| Formula | Space group | Case | Functional | Result |
|---|---|---|---|---|
| GeMnO₁₂S₃ | R3c | - | r²SCAN+U and HSE06 | longitudinal e_max 0.16 C m⁻²; maximum longitudinal piezoelectric strain coefficient 3.9 pC/N; max. shear d coefficient 6.6 pC/N; longitudinal g_max 67.9 mV m/N; max. thickness-mode k² 0.5 %; largest squared electromechanical coupling factor for thickness-shear vibration 1.6 % |
| Li₂P₂Th | P-3m1 | absolute temperature 300 K | r2SCAN | median MFP of heat-carrying phonons 60 nm; median vg of heat-carrying phonons 2.6 km/s; τ_median of heat-conducting phonons 20 ps |